* InP/In0.4375Al0.125Ga0.4375As on InP(001): HSE06 + SOC electron barrier from the first layer into the second -0.142 eV, hole barrier from the first layer into the second -0.405 eV, theoretical first layer's gap 1.384 eV, theoretical second layer's gap 0.837 eV